Crystal	Case	Theory	Remark	Result
a-HfO2 (6.7 OH/nm²)	reaction O-H* + Mo(PhEt)2 → O-Mo(PhEt)(PhEt·H)* (Mo(PhEt)2 = bis(ethylbenzene)molybdenum), 1.19 nm² cell	ωB97M-V//r2SCAN+rVV10	r2SCAN+rVV10 missed its lab check on barriers; a lower path may exist; crowded by its periodic images; one patch of a glass that a learned potential made	activation barrier (from the adsorbed state) 2.08 eV; transition-state energy (relative to the separated reactants) 0.54 eV
bare (111) face of copper	tricarbonyl(1,3-cyclohexadiene)ruthenium adsorbed on a full inhibitor layer of 3-hexyne (bound by hexyne → C6H9* + ½ H2; 2.7 per nm²), less one molecule per cell,, 1.48 nm² cell	r2SCAN+rVV10	the inhibitors move aside, over an unknown barrier	shortest distance from the molecule's H to the surface's Cu 2.35 Å; height of the precursor's Ru above the undisturbed layer's top heavy atom 1.5 Å; net Bader charge of the adsorbed molecule -0.09 e
clean TiN(100)	Mo(CO)6 adsorbed on a full inhibitor layer of butylamine (bound by BuNH2 → C4H10N* + ½ H2; 5.6 per nm²), 1.78 nm² cell, gas at 10 Pa	transition-state theory on optB88-vdW//r2SCAN+rVV10	not checked against measurements; its electronic state is in doubt; with estimated vibrations	log10 of the equilibrium fractional coverage by the intact molecule, ignoring reactions (250 °C) -9.3
bare Ru(0001)	inhibitor layer of (dimethylamino)dimethyl(octyl)silane (bound by SiMe2(nOct)(NMe2) → SiC12H28N* + ½ H2), 1.57 nm² cell, 0.6 molecules per nm²	r2SCAN+rVV10	-	mean length of the C-Ru bonds to the surface 2.25 Å; mean length of the N-Ru bonds to the surface 2.29 Å; mean Bader charge of a molecule's largest adsorbed fragment -0.38 e; change in the cell's dipole moment from the uninhibited surface (positive if its positive end points outward) 1.07 e Å
amorphous SiO2 with a methylated surface, used as a model of SiOCH, having 2.8 Si-CH3 and 1.4 OH per square nanometer	reaction O-H* + NiCp2 → O-Ni(C5H5)* + CpH (NiCp2 = bis(cyclopentadienyl)nickel) at a full inhibitor layer of (dimethylamino)trimethylsilane (bound by SiMe3(NMe2) + H* → SiC3H9* + C2H7N; 0.7 per nm²), 1.45 nm² cell, gas at 10 Pa	transition-state theory on r2SCAN+rVV10	not checked against measurements; one patch of a glass that a learned potential made; the slab may have a lower form; with estimated vibrations	log10 of the net rate per site in s⁻¹, ignoring competing reactions (150 °C) -11.7; log10 of the net rate per site in s⁻¹, ignoring competing reactions (250 °C) -9.6; log10 of the net rate per site in s⁻¹, ignoring competing reactions (350 °C) -8.1
bare (110) face of tungsten	reaction Hf(NMe2)4 → C8H23HfN4* + H* (by C-H scission; Hf(NMe2)4 = tetrakis(dimethylamido)hafnium) at a full inhibitor layer of butyltrihydroxysilane (bound by Si(nBu)(OH)3 → SiC4H11O3* + ½ H2; 5.4 per nm²), 1.48 nm² cell	r2SCAN+rVV10	not checked against measurements; from a constrained structure, not a true saddle; includes a rearrangement of the surface; other bonds change too; the inhibitors move aside, over an unknown barrier	transition-state energy (relative to the separated reactants) 7.73 eV; activation barrier (from the adsorbed state) 8.31 eV; shift of the transition-state energy by the inhibitor (inhibited less uninhibited surface, each at its best site) 11.35 eV